At the DFT (r2SCAN) level, a Ge substitutional on Al (Ge_Al) in ordered Mg3Ga0.5Al0.5 (space group P4/mmm, #123) (substitution level 1/4) shows a substitutional energy of -0.41 eV. At the r2SCAN+D3(BJ) level, O substituting for S (site 1 of 2) in AsS (space group P212121) (1 in 16) shows a substitutional energy of -1.24 eV. According to DFT (LDA), a Bi substitutional on Zn (Bi_Zn) in spinel ZnGa2O4 (substitution level 1/4) (remark: doubtful: it includes the strain energy of another functional's geometry) has a substitutional energy of 4.55 eV. According to r2SCAN+rVV10, a Cu substitutional on Ru (Cu_Ru) (next to 1 Hf and 7 Sc) in Hf1 Ru3 Sc2 (space group P-3m1, #164) (substitution level 1/18) has a substitutional energy of 0.19 eV. At the BEEF-vdW level, Zn substituting for Ni in Ni2AuSn4 (space group R-3m) (1 in 8) (remark: doubtful) shows a substitutional energy of 0.80 eV. According to hybrid DFT (HSE06), a Co substitutional on Ni (Co_Ni) (12-fold site) in Ce1 Ni9 Si2 (space group I4_1/amd, #141) (substitution level 1/18) has a substitutional energy of 0.94 eV. According to DFT (r2SCAN), a Ga substitutional on Si (Ga_Si) (4-fold site) in Cu1 Pd4 Si3 Sr2 (space group P-4m2, #115) (substitution level 1/12) has a substitutional energy of -0.13 eV. At the r2SCAN+D3(BJ) level, a Si substitutional on Ga (Si_Ga) (4-fold site) in Al1 Ga4 N3 P2 (space group C2, #5) (substitution level 1/12) shows a substitutional energy of 0.75 eV. At the r2SCAN+SOC level, a Mg substitutional on Hf (Mg_Hf) in Ge1 Hf2 (space group I4/mcm, #140) (substitution level 1/16) (remark: doubtful: it includes the strain energy of another functional's geometry) shows a substitutional energy of 1.83 eV. According to TM, an As substitutional on Se (As_Se) (site 5 of 5) in Hf4 S5 Se5 Zr1 (space group Cm, #8) (substitution level 1/10) (remark: doubtful: it includes the strain energy of another functional's geometry) has a substitutional energy of 2.16 eV. According to DFT (r2SCAN), a Co substitutional on Ge (Co_Ge) in Fe3 Ge1 (space group Fm-3m, #225) (substitution level 1/8) has a substitutional energy of -0.52 eV. According to DFT (PBEsol), a Bi substitutional on S (Bi_S) (site 3 of 3) in ordered ZnS0.6Te0.4 (space group R3m, #160) (substitution level 1/12) has a substitutional energy of 2.83 eV. At the hybrid DFT (HSE06) level, a Cu substitutional on Co (Cu_Co) in Al4 Co1 Ru3 (space group P4/mmm, #123) (substitution level 1/4) shows a substitutional energy of -0.24 eV. According to hybrid DFT (HSE06), Zn substituting for Li in LiCd2GaSe4 (space group I-4) (1 in 4) has a substitutional energy of 2.23 eV. According to DFT (PBEsol), a F substitutional on O (F_O) (site 3 of 6) in Ba1 O8 V3 (space group P2_1/m, #11) (substitution level 1/32) (remark: doubtful) has a substitutional energy of 0.58 eV. At the DFT (r2SCAN) level, N substituting for O in Zr3Al2O (space group P4132) (1 in 4) shows a substitutional energy of 2.05 eV. At the SevenNet-l3i5 (machine-learned potential) level, Se substituting for S (site 1 of 2) in Ba2CaB2S6 (space group C2/m) (1 in 18) shows a substitutional energy of 0.44 eV. According to r2SCAN+D4, an Au substitutional on Cd (Au_Cd) (site 1 of 3) in Cd3 S1 Se3 Zn1 (space group Pm, #6) (substitution level 1/12) has a substitutional energy of 2.44 eV. At the DFT (r2SCAN) level, B substituting for Si (site 1 of 2) in MgCdSi2P4 (space group I-4) (1 in 8) shows a substitutional energy of 1.77 eV. At the MACE-MPA-0 (machine-learned potential) level, a C substitutional on O (C_O) (6-fold site) in T′-La2CuO4 (substitution level 1/20) shows a substitutional energy of 6.06 eV. At the PET-MAD-S 1.6 (machine-learned potential) level, a Ge substitutional on Bi (Ge_Bi) (next to 4 Bi and 4 La) in Bi2 Ga1 La1 (space group P6/mmm, #191) (substitution level 1/24) shows a substitutional energy of 0.63 eV. According to r2SCAN+SOC, a Ga substitutional on Sb (Ga_Sb) in La2 Sb2 Y1 (space group P4/mbm, #127) (substitution level 1/16) (remark: doubtful: it includes the strain energy of another functional's geometry) has a substitutional energy of 1.36 eV. At the HSE06+D3(BJ) level, a Zr substitutional on Ti (Zr_Ti) (next to 3 Se and 3 Te) in Pd3 Se2 Te8 Ti2 (space group P3m1, #156) (substitution level 1/6) shows a substitutional energy of -0.93 eV. According to DFT (PBEsol), Pb substituting for Mo in MoFe2Al (space group Fm-3m) (1 in 8) (remark: not the ground state) has a substitutional energy of 1.83 eV.